First-principles data

Task: estimate the the learned potential PET-OMATPES, at its own relaxed structure and not DFT's result for MnAl2 (Fddd, No. 70).
Answer: mean atomic volume of the MLFF-optimized structure 14.01 Å³/atom, formation energy from a machine learning potential at its own optimized geometries -0.225 eV atom⁻¹ and energy relative to competing phases from a machine-learning potential at its own optimized geometries 67 meV atom⁻¹

Q: What does DFT-r2SCAN give for Sc4C3 (211) (I-43d, No. 220) (remark: may be polar)?
A: The specific surface energy is 1.96 J/m^2.

Q: What does DFT-r2SCAN give for Ba3NiTe4 (I-4m2, No. 119)?
A: The calculated band gap is 0.00 eV.

Q: What does DFT-r2SCAN give for Sc4Mg3Ag3 (Amm2, No. 38)?
A: The D_calc is 4.41 g/cm³, the ΔE vs. competing phases is 33 meV atom⁻¹, the cohesive energy is 3.13 eV atom⁻¹ and the N(E_F) is 0.84 per eV per atom.

Task: estimate the r2SCAN+rVV10 result for SiB2CS2 (P3m1, No. 156).
Answer: formation energy per atom -0.42 eV atom⁻¹

Q: What does r2SCAN+rVV10 give for Cs3BiTe3 (P213)?
A: The formation energy per atom is -0.99 eV atom⁻¹.

Q: What does r2SCAN+rVV10 give for the (001) surface of Fr2Nd2MgCdPo6 (P21/m)?
A: The specific surface energy is 0.36 J/m^2.

Q: What does DFT-r2SCAN give for CuFeO(AsO4) (C2/c)?
A: The D_calc is 4.96 g/cm³, the ΔE vs. competing phases is 36 meV atom⁻¹ and the cohesive energy is 4.47 eV atom⁻¹.

Q: What does DFT-r2SCAN give for Li4HfF8 (011) (Pnma, No. 62)?
A: The specific surface energy is 0.55 J/m^2.

Q: What does DFT-r2SCAN give for Cu2TiO5 (C2/c)?
A: The formation energy per atom is -1.50 eV atom⁻¹.

Q: What does PET-MAD, harmonic, on a structure that the potential relaxed and DFT didn't give for YAu3O6 (Pmmn, No. 59)?
A: The wavenumber of the lowest-lying q = 0 optical phonon computed with an ML potential (negative for an unstable mode) is 38 cm^-1, the ω_max(Γ) (MLIP, no LO-TO splitting) is 693 cm^-1, the MLIP-predicted frequency of the softest cell-doubling mode (negative for an unstable mode) is 23 cm^-1, the most negative phonon frequency (MLIP, 0 if no imaginary modes) is 0 cm^-1, the maximum phonon frequency (machine-learning potential) is 695 cm^-1 and the first moment of the normalised phonon DOS from a machine-learned potential is 343 cm^-1.

Q: What does r2SCAN+rVV10 give for SnSe7 (P-3m1, No. 164)?
A: The net spin moment is 0.00 μ_B/atom.